Simulation summary

HSE06 run on In2C3N6 (C2/m, no. 12) finished: distance from carbon to the closest atom in its first coordination shell = 1.178 Å, d_max from C to its first coordination shell = 1.273 Å